First-principles data

NS3F (space group Pc, No. 7) by HSE06+D3 => first-shell ⟨d⟩ at the N site 1.505 Å
Ge5S2SeTe2 (space group I4mm) by DFT (r2SCAN) (remark: doubtful) => strong optical absorption onset E_onset at 10 μm⁻¹ 0.843 eV
beryllium monosulfide (space group P-3m1, No. 164) by LMBJ => calculated minimum direct band gap 5.610 eV
Al5AgNi2 (space group Imm2, No. 44) by hybrid DFT (HSE06) => DOS within ~0.2 eV of EF 0.312 states/eV per atom
Al2Te3 (space group Imm2) by DFT (r2SCAN) => calculated minimum direct band gap 1.410 eV; vs experiment: Al2Te3 (wurtzite, P63mc): optical gap 2.2 eV (300 K)
ordered KO4I0.5Br0.5 (space group I-4m2, No. 119) by DFT (r2SCAN) => calculated band gap 3.08 eV
Mg2SiSe4 (space group Fd-3m) by DFT-LDA => longitudinal acoustic velocity (polycrystalline average) 4.996 km s⁻¹, shear sound speed (polycrystalline) 2.652 km s⁻¹, elastic Debye temperature θD 316.6 K
Tb2Ba3O5Cl2 (space group I4/mmm, No. 139), (110) in-plane biaxial strain of +2.4% by SevenNet-l3i5 (machine-learned potential) => E(ε) − E(0) 8.644 meV atom⁻¹, direction-averaged in-plane stress σip (positive for tension) 2.562 GPa
CaS2 (space group Pa-3) by OFR2 => electron effective mass m* 1.50 mₑ
ScRh2Ga (space group Cmcm) by DFT (PBEsol) => min. optical phonon freq. at Γ (imag. as negative) 71.02 cm^-1
Mo2Zr2C3N (space group R-3m, No. 166) by SCAN+rVV10 => DOS within ~0.2 eV of EF 0.353 states/eV per atom
VTiNb2O8 (space group Cmmm, No. 65) by DFT (r2SCAN) => DOS within ~0.4 eV of EF 0.348 states/eV per atom, spin polarization P close to the Fermi level 63.64 %, largest on-site spin moment 1.834 μ_B
CsRhS2 (space group R3m) by DFT (PBEsol) => calculated band gap 1.06 eV
σ-AlTa2 (space group P4_2/mnm, No. 136) by DFT (r2SCAN) => atomic volume 17.0 Å^3/atom
BiCdAsO5 (space group P-1, No. 2), (001) in-plane biaxial strain of -1.5% by DFT (r2SCAN) => E(ε) − E(0) 2.795 meV atom⁻¹, direction-averaged in-plane stress σip (positive for tension) -1.834 GPa
L12 SnPd3 by hybrid DFT (HSE06) => formation energy per atom -0.68 eV/atom
Zn3SeTe2 (space group C222, No. 21) by DFT (PBEsol) => atomic volume 23.3 Å^3/atom
CoIrRu4 (space group P3m1, No. 156) by DFT (r2SCAN) => total magnetic moment per atom 0.29 μB per atom
ordered In0.5Ga0.5S0.5Se0.5, 2D form by WC => E_vac − E_VBM 5.39 eV
rock salt cadmium(II) telluride (space group Fm-3m, No. 225), (111) in-plane biaxial strain of +1.5%, no out-of-plane cell relaxation by LAK => DOS within ~0.2 eV of EF 0.449 states/eV per atom, avg. Fermi velocity vF 4.306 10⁵ m/s, E(ε) − E(0) 4.083 meV atom⁻¹, direction-averaged in-plane stress σip (positive for tension) 1.469 GPa
Si5CSn4 (space group R3m, No. 160), at 3 GPa by hybrid DFT (HSE06) => calculated band gap 0.00 eV
Cr3C2 (space group P4/mbm), on the lattice of Cr3B2 by TM => calculated band gap 0.00 eV; vs experiment: unstrained Cr3C2 (Pnma): band gap 0 eV (metallic, no gap)
Nb2FeTeS5 (space group Cm, No. 8) by rVV10 => formation energy per atom -0.80 eV/atom
anti-CdI2-type Ti2O (space group P-3m1), -1% uniaxial strain along [1-100] by SCAN => DOS within ~0.2 eV of EF 0.330 states/eV per atom, avg. Fermi velocity vF 4.196 10⁵ m/s